Simulation summary

We ran PBE0-D3(BJ) on r²SCAN+rVV10 geometries on the reaction Si-CH3 + HBr → Si-Br + CH4 of one molecule with one Si-CH3 bond in hydrogenated amorphous silicon carbide (SiC:H) with 42% H (modelled as Si40C44H60) (at one 1.89 Å bond picked as typical, with the attacked Si bonded to 4 C, and the leaving C to 3 H and 1 Si at angles of 111°, 111° and 112° to the bond) (remark: the glass is a bond-switching model) and found that its computed gap of the cell at Γ (before the molecule comes) is 4.67 eV, its computed gap of the cell at Γ (with the molecule beside it, before it reacts) is 4.68 eV, its computed gap of the cell at Γ (at the transition state) is 4.63 eV and its computed gap of the cell at Γ (in the product) is 4.66 eV.

We ran DD-RSH-CAM on a gold dopant on a zirconium site (Au_Zr) in HZO [Cmmm] and found that its emission width at 300 K (electron capture at charge -1) is 0.87 eV.

We ran PBEsol on rescaled r²SCAN geometries on an additional Cl atom in a-Ir45Ta55 (one supercell, saddle-point configuration of the least-barrier path connecting periodic images, distances to Ir 2.27 Å and to Ta 2.31, 2.34, 2.40, 2.49, 2.90 Å, classical (no ZPE)) (remark: not checked against measurements; a site's energy may be too low, if the glass itself settled; a most stable site has a host atom moved to another place, and a lower one may have been missed; for H in metallic glasses such barriers are mostly above the measured ones; a learned potential made the glass) and found that its activation energy of diffusion is 2.34 eV.

When the silicon–niobium complex (Si_Zr–Nb_Zr) in monoclinic zirconia (charge +1, C1 symmetry, local vibrational mode: the 2nd highest of 2, mainly a stretch of O-Si) is calculated with PBEsol at r²SCAN's lattice (remark: its lab check passed, but had no case like this), the harmonic wavenumber is 838 cm-1.

When C on O's site next to La on Hf's site in monoclinic HfO2 [P21/c] (on the O site with 3 Hf neighbours at a mean 2.08 Å, net spin 0 μB at charge +3 and 1 μB at charge +2) is calculated with HSE (remark: it has rearranged away from the named sites; such values missed their lab check), the emission width at 0 K (electron capture at charge +3) is 0.52 eV.

When the reaction Ir(Me-amd)(CO)2* → Ir(Me-amd)(CO)* + CO* on Ir(111) precovered with 5.6 NH per nm² (1.61 nm² cell, Me-amd: N,N'-dimethylacetamidinate) is calculated with harmonic transition-state theory on rev-vdW-DF2 (remark: this method missed its lab check on clean surfaces' barriers; the layer has a lower arrangement that the search missed; the saddle has no imaginary mode on a rigid slab; the layer rearranges into a higher form than its reference, and a lower one may exist; the search may have missed a lower arrangement of the layer; may be too fast, as any rise to the separated fragments isn't counted), the log10 of the forward rate constant in s⁻¹ (200 °C) is 7.5, the log10 of the forward rate constant in s⁻¹ (300 °C) is 8.5, the log10 of the forward rate constant in s⁻¹ (400 °C) is 9.1 and the log10 of the reaction probability per collision from the gas (300 °C, if the layer doesn't block it) is 0.0.

We ran GGA-PBEsol on the band of the symmetric Si-Cl stretch of Cl bonded to Si (mixed with the skeletal bend at Si bonded to two Cl, O and Si; the 3rd highest in wavenumber of 3 such; one mode per cell) at the reacting site before the step O-Si(SiCl3)Cl2* + H2O → O-Si(SiCl3)Cl(OH)* + HCl (earlier: Si2Cl6 binds at O-H and loses Cl as HCl; SiCl3 = trichlorosilyl) on a-InGaZnO4 surface at a coverage of 6.9 OH/nm² (lateral cell size 1.2 nm²) (remark: such values missed their lab check in r2SCAN+rVV10; one small patch, and a learned potential made the glass) and found that its harmonic wavenumber is 343 cm-1.

We ran transition-state theory on r²SCAN+rVV10 on the reaction Si-O + H2 → Si-H + H-O of one molecule with one Si-O bond in a-SiO_x with x = 1.75 (simulation cell: Si40O70) (single bond of length 1.65 Å chosen for a low saddle-point energy, nearest neighbours 2 O and 2 Si for the attacked Si and 2 Si for the leaving O, angle at the latter 146°) (remark: not checked against measurements; the glass is a bond-switching model; may be several orders of magnitude too high; no tunnelling or back reaction) and found that its log10 of the rate constant in s⁻¹ (once the molecule is beside the bond, 25 °C) is -22.2 and its log10 of the rate per bond in s⁻¹ (in equilibrium with the gas at 1 bar, 25 °C) is -24.7.

We ran HSE on the zinc–germanium complex (Zn_In–Ge_In) in bixbyite indium oxide (minimum-energy configuration at every charge state) (remark: not checked against measurements) and found that its lowest principal value of the elastic dipole (positive if it expands the crystal) (charge 0) is -18.1 eV, its middle principal value of the elastic dipole (positive if it expands the crystal) (charge 0) is -14.1 eV and its highest principal value of the elastic dipole (positive if it expands the crystal) (charge 0) is -12.6 eV.

We ran r²SCAN ΔSCF on r²SCAN+rVV10 geometries on an O atom (bonded to Si and Ge of the surface) of reacted RuO4 (split into O2Ru (on Ge and Si), O (on Si) and O (on Ge and Si)) on Si0.5Ge0.5(100) with Si–OH and Ge–H on every dimer, alternating sides along the dimer row (adsorption density 0.82 nm⁻²) (remark: not checked against measurements; one random arrangement of the alloy; other products may be lower) and found that its core-level O 1s binding-energy shift (relative to O bonded to Ru in gaseous RuO4) is -4.38 eV, its initial-state part of the O 1s shift (relative to O bonded to Ru in gaseous RuO4) is -2.92 eV and its final-state (screening) part of the O 1s shift (relative to O bonded to Ru in gaseous RuO4) is -1.46 eV.

We ran PBEsol ΔSCF on r²SCAN+rVV10 geometries on a Cl atom (in Cl2OW; bonded to W, and to Rh of the surface) of reacted WOCl4 (split into Cl2OW (on Rh) and 2 × Cl (on Rh)) on adsorbate-free Rh (111) facet (adsorption density 1.01 nm⁻²) (remark: its lab check passed, but had no case like this; other products may be lower) and found that its core-level Cl 2p3/2 binding energy (from the Fermi level, calibrated to one measured line) is 198.86 eV.

When the reaction Sn* + 4 F* + Hacnac(g) → Sn vacancy + SnF3(acnac)(g) + HF(g) (acnac = 4-iminopent-2-en-2-olate) at a top Sn atom (originally bonded to 6 F) on SnF4(001) (1.65 nm² cell) is calculated with RPBE//r²SCAN+rVV10 (remark: r2SCAN+rVV10 missed its lab check on which materials etch), the overall reaction energy per atom removed is 1.16 eV.

We ran DD-PBE0 on HSE06 geometries on Ca on Al's site in wurtzite AlN [P63mc] (charge +1, spin 1, about Cs symmetry, nucleus: N with 4 Al at 1.86 to 1.91 Å, 2.8 Å from the atom with the most spin, mean of 2 alike) and found that its isotropic ¹⁴N hyperfine coupling a is 2.08 MHz, its axial ¹⁴N hyperfine coupling b (A∥ = a + 2b) is 1.73 MHz, its quadrupole coupling eQVzz/h of ¹⁴N is -0.12 MHz and its net spin on the atom (in its Voronoi cell) is 0.060 electrons.

We ran HSE06 ΔSCF on r²SCAN+rVV10 geometries on a Si atom (in H5O3Si2; bonded to H, O and Si, and to O of the surface) of the adsorbed product of the step O-SiH2(SiH3)* + O3 → O-SiH(SiH3)(OOOH)* (earlier: Si3H8 binds at O-H and loses SiH3 as SiH4) on silanol-terminated SiO2 (α-cristobalite, (101) face) with 4.9 single ≡Si–OH sites per nm² (adsorption density 0.61 nm⁻²) (remark: its lab check passed, but had no case like this; the product may have lower forms) and found that its core-level Si 2p3/2 binding energy (from the vacuum level of the adsorbate-free surface, calibrated to one measured line) is 107.39 eV and its core-level Si 2p3/2 binding-energy shift (relative to the substrate's own line) is -1.30 eV.

When Al(CH3CH(CH2)CH3)2(CH3) adsorbed on Al-terminated D023-ZrAl3(110) is calculated with detailed balance with unit sticking on r²SCAN+rVV10//rev-vdW-DF2 (remark: the same calculation in rev-vdW-DF2 missed its lab check on binding energies; some starts fell apart, so it may be short-lived), the log10 of the desorption rate constant in s⁻¹ (200 °C) is 3.1, the log10 of the desorption rate constant in s⁻¹ (300 °C) is 6.0 and the log10 of the desorption rate constant in s⁻¹ (400 °C) is 8.0.

We ran r²SCAN+rVV10 with HSE06 band edges + a hydrogenic model with r²SCAN's band mass on a sulfur dopant on an antimony site (S_Sb) in Al2SbAs [P-4m2] (atomically ordered alloy) (remark: spin-orbit coupling matters here, and is left out; this method missed its lab check) and found that its transition level above valence band (+1/0) is 1.31 eV and its transition level below conduction band (+1/0) is 0.02 eV.

We ran r²SCAN on an O atom (bonded to 1 In and 2 Ga; 2.74 Å from the defect) at interstitial H (charge +1; as a hydroxyl; nearest metals Ga at 2.4 Å, In at 2.6 Å, Ga at 2.7 Å, Ga at 2.9 Å and Ga at 3.0 Å) in amorphous In-Ga oxide (In:Ga = 1:5) (remark: such values missed their lab check; a learned potential made the glass) and found that its quadrupole coupling C_Q of ¹⁷O is 5.19 MHz and its field-gradient asymmetry η is 0.34.

When W self-diffusion along the Σ3 (112)[1-10] symmetric tilt grain boundary in bcc W is calculated with RPBE (remark: the same calculation in r2SCAN missed its lab check), the formation energy of the W vacancy is 2.86 eV and the formation energy of the W self-interstitial is 7.21 eV.

When a Zn atom (bonded to 4 O; 2.66 Å from the defect) at interstitial H (charge -1; as a hydroxyl; nearest metals Ga at 2.5 Å, Zn at 2.6 Å, Zn at 2.7 Å, Zn at 2.8 Å and Ga at 2.8 Å) in amorphous gallium-zinc oxide (1:2 Ga:Zn) is calculated with LAK on r²SCAN geometries (remark: such values missed their lab check; a learned potential made the glass; metals trap two of the electrons, and in HSE06 such forms are almost never as stable as charge +1), the quadrupole coupling C_Q of ⁶⁷Zn is 16.0 MHz.

When dissolved Be in Mo [Im-3m] is calculated with r²SCAN (remark: this method missed its lab check on differences between solutes), the equilibrium activation energy of diffusion by vacancies, from its most stable site is 4.40 eV.

We ran HISS on interstitial Cl in amorphous In-Zn oxide (In:Zn = 1:1) (mean over sites) (remark: a learned potential made the glass; not checked against measurements; a lower hop is often missed; one hop doesn't show how mobile it is) and found that its lowest single-hop barrier (charge -1, Cl moves to another place) is 1.50 eV.

When F at the Σ3 (111)[1-10] symmetric tilt grain boundary (coherent twin) in fcc Al (substituting for Al, 7.24 solute atoms per nm²) is calculated with PBEsol + Landauer transport (remark: the same calculation in r2SCAN missed its lab check on pure metals' clean boundaries; the solute hardly binds there; the solute's site lies off the boundary plane; the solute changed the boundary's structure; may not be converged), the specific resistance added to the clean boundary's is 0.769 fΩ m², the specific resistance is 0.901 fΩ m², the mean electron reflection probability is 57.0 % and the Landauer conductance per area is 0.6325 ×10¹⁵ S/m².

When a single silver adatom at an A-type step, with its square microfacet, on Zr(0001) is calculated with RPBE (remark: the same calculation in r2SCAN+rVV10 missed its lab check on barriers; the program warned about an electronic state; the slab's magnetism may be an artefact), the hopping barrier along the step's foot is 0.245 eV, the barrier for descending the step by a hop, from its upper edge is 0.371 eV and the Ehrlich-Schwoebel barrier by a hop (descent saddle less terrace saddle) is 0.437 eV.

When Cd on Ga's site next to interstitial F in wurtzite GaN [P63mc] (in its lowest form at each charge) is calculated with HSE (remark: not checked against measurements), the lowest principal value of the elastic dipole (positive if it expands the crystal) (charge -1, Fermi level at the valence band top) is 19.0 eV, the middle principal value of the elastic dipole (positive if it expands the crystal) (charge -1, Fermi level at the valence band top) is 19.5 eV and the highest principal value of the elastic dipole (positive if it expands the crystal) (charge -1, Fermi level at the valence band top) is 22.8 eV.

We ran HSE06-D3(BJ)//r²SCAN+rVV10 on the reaction NiH* + F* → Ni vacancy + NiHF(g) at a top Ni atom (originally bonded to 5 F) on NiF2(110) surface (lateral cell area of 1.20 nm²) (remark: not checked against measurements; a structure isn't fully relaxed) and found that its desorption energy of the etch product is 4.96 eV.

When the silicon–germanium complex (Si_Y–Ge_Y) in cubic yttrium oxide [Ia-3] (charge +1, spin 1/2, on the Y site with 6 O at a mean 2.28 Å and the Y site with 6 O at a mean 2.28 Å, about C1 symmetry, nucleus: Ge with 3 O at 1.82 to 1.89 Å, part of the defect and with the most spin) is calculated with r²SCAN on HSE06 geometries (remark: this charge is never the stable one), the net spin on the atom (in its Voronoi cell) is 0.484 electrons.

When a Zn atom (neighbours O at 1.90, 1.91, 2.05 and 2.09 Å; nearest metal Zn at 2.88 Å; 2.42 Å from the defect) at interstitial H (charge +1; as a hydroxyl; nearest metals Zn at 2.3 Å, Zn at 2.4 Å, Zn at 2.8 Å, Zn at 2.9 Å and In at 2.9 Å) in a-In–Ga–Zn–O with cation ratio In:Ga:Zn = 1:3:6 is calculated with LAK ΔSCF on r²SCAN geometries (remark: not checked against measurements; a learned potential made the glass; without the cell's charged background, about 0.2 eV higher per unit of positive charge), the core-level Zn 2p binding-energy shift (relative to its element's mean in the defect-free film) is -0.05 eV.

We ran r²SCAN+rVV10 on tetragonal (P42/nmc) Hf0.5Zr0.5O2 with Tb on 6.25% of the cation sites and compensating vacancies on 1.56% of the O sites (stress-free, one quasi-random Hf15Zr15Tb2O63 cell) and found that its volume per cation site is 33.47 Å³.

When an ordered monolayer of the phosphonic acid C4H11O3P (R-PO(OH)2 → RPO3H* + ½ H2, R = butyl) on clean θ-TaN(0001) (Ta-terminated) (3.36 molecules per square nanometre, with 1 in the computational cell) is calculated with BEEF-vdW on rev-vdW-DF2 geometries (remark: this kind of calculation missed its lab check; such changes were mostly too negative; a packing that reacted further is lower, so the layer may not last), the change in work function on coating is -2.85 eV.

We ran HSE06-D3(BJ) on r²SCAN+rVV10 geometries on a SnSe2-supported SnSSe layer (S-Sn-Se bottom to top) under the AbC AbC → AbC BcA sliding transition (registry given bottom first, anions in caps, strained to a shared lattice constant a) (remark: not checked against measurements) and found that its change in the electrostatic potential step (vacuum above minus below) is 41.7 mV and its switchable 2D polarization (half the magnitude of the change in the vertical dipole per area) is 0.185 pC/m.

We ran r²SCAN on a Ga atom (bonded to 4 O; 3.96 Å from the defect) at an O vacancy (charge 0; the missing O was bonded to 4 In; nearest metals In at 1.8 Å, In at 1.9 Å, In at 2.4 Å, In at 2.5 Å and Ga at 3.5 Å) in amorphous indium-gallium oxide (2:1 In:Ga) (remark: such values missed their lab check; a learned potential made the glass) and found that its quadrupole coupling C_Q of ⁷¹Ga is -24.3 MHz and its field-gradient asymmetry η is 0.58.

When H diffusion along the coincidence interface of Ir(111) with N-terminated WC-type TaN(0001) (matched at 16:13 surface cells, rotated by 13.9°, TaN strained by 2.7% and 2.7%) is calculated with RPBE (remark: the same calculation in r2SCAN missed its lab check; an idealized interface), the segregation energy from its most stable site in bulk Ir (negative if bound) is -1.60 eV.